[r2SCAN+rVV10] a free-standing (111) film of 2 cation layers cut from polar orthorhombic (Pca21) Hf0.5Zr0.5O2, polar axis c, Hf and Zr in alternate planes, with 4 × (O replaced by 2 F) on each face per 45 Å² cell (remark: not checked against measurements; it may have no barrier to the lower form; only metastable): mean bond length of F bound to 1 cation (at the polarization's positive face) = 1.89 Å, mean Bader charge of F bound to 1 cation (at the polarization's positive face) = -0.65 e, mean bond length of F bound to 2 cations (at the polarization's positive face) = 2.13 Å, mean Bader charge of F bound to 2 cations (at the polarization's positive face) = -0.74 e, mean bond length of F bound to 3 cations (at the polarization's positive face) = 2.20 Å, mean Bader charge of F bound to 3 cations (at the polarization's positive face) = -0.76 e
[r2SCAN+rVV10] slab model of the orthorhombic Pca21 HfO2 (011) surface (free-standing, 8 cation layers), P ∥ c, 3 × (O → 2 F) per face, 37 Å² cell (remark: not checked against measurements): mean bond length of F bound to 1 cation (at the polarization's positive face) = 1.88 Å, mean Bader charge of F bound to 1 cation (at the polarization's positive face) = -0.66 e, mean bond length of F bound to 2 cations (at the polarization's positive face) = 2.16 Å, mean Bader charge of F bound to 2 cations (at the polarization's positive face) = -0.76 e, mean bond length of F bound to 3 cations (at the polarization's positive face) = 2.25 Å, mean Bader charge of F bound to 3 cations (at the polarization's positive face) = -0.77 e
[r2SCAN+rVV10] slab model of the orthorhombic Pca21 ZrO2 (011) surface (free-standing, 8 cation layers), c is the polar axis, 1 O per 38 Å² exchanged for F on each surface (2 F per O), faces assigned from the as-cleaved polarization (remark: not checked against measurements; the film left that phase as it relaxed, and what it became depends on the search): mean bond length of F bound to 1 cation (at the polarization's positive face) = 1.91 Å, mean Bader charge of F bound to 1 cation (at the polarization's positive face) = -0.70 e, mean bond length of F bound to 2 cations (at the polarization's positive face) = 2.19 Å, mean Bader charge of F bound to 2 cations (at the polarization's positive face) = -0.80 e, mean bond length of O bound to 3 cations (at the polarization's positive face) = 2.11 Å, mean Bader charge of O bound to 3 cations (at the polarization's positive face) = -1.30 e
[r2SCAN+rVV10] freestanding (100) film of orthorhombic TiO2 (brookite, space group Pbca) with a thickness of 6 cation layers, 1 oxygen per 28 Å² of each face exchanged for 2 fluorine apiece, indices for lattice parameters 9.2, 5.4 and 5.1 Å (remark: not checked against measurements): mean bond length of F bound to 1 cation (at the surface) = 1.77 Å, mean Bader charge of F bound to 1 cation (at the surface) = -0.61 e, mean bond length of F bound to 2 cations (at the surface) = 1.98 Å, mean Bader charge of F bound to 2 cations (at the surface) = -0.70 e, mean bond length of O bound to 2 cations (at the surface) = 1.82 Å, mean Bader charge of O bound to 2 cations (at the surface) = -1.02 e